* amorphous In-Zn-O with In:Zn = 2:1, In atom (bonded to 6 O; 2.80 Å from the defect) at interstitial H (charge -1; as a hydroxyl; nearest metals Zn at 2.4 Å, Zn at 2.6 Å, In at 2.7 Å, In at 2.8 Å and In at 2.8 Å): r2SCAN (remark: such values missed their lab check, which had only other elements; a learned potential made the glass; it may ionize in a larger cell; metals trap two of the electrons, and in HSE06 such forms are almost never as stable as charge +1) C_Q (e²qQ/h) of ¹¹⁵In -179 MHz, asymmetry η<sub>Q</sub> of the quadrupole coupling tensor 0.32
* transition state for conversion of Rh(CH<sub>3</sub>O)<sub>2</sub>Cl and CH<sub>3</sub>OH into Rh(CH<sub>3</sub>O)<sub>3</sub> and HCl by homogeneous vapor-phase protonolysis, reaction path with 2S+1 = 1: ωB97X-D3(BJ) imaginary frequency ν‡ (absolute value) 114 cm^-1, Hirshfeld partial charge summed over the first reactant's atoms 0.03 e